| Compound | Space group | Case | Theory | DOS within ~0.4 eV of E_F [states/eV per atom] |
|---|---|---|---|---|
| tetragonal zirconium nickel phosphide (ZrNi4P2) | P42/mnm | neutral antisite nickel on the phosphorus sublattice, 28-atom cell | HSEsol | 0.524 |
| trigonal Zr2TaSiC4 | P3m1 | silicon-site gallium, 1 in 4 | AM05 | 0.295 |
| delta-WN | P-6m2 | La substituting for W, 5.56% La | optPBE-vdW | 0.272 |
| W3MoN4 | Pmn21 | neutral N vacancy (next to 1 Mo and 5 W), 32-atom cell | HSE06 hybrid DFT | 0.379 |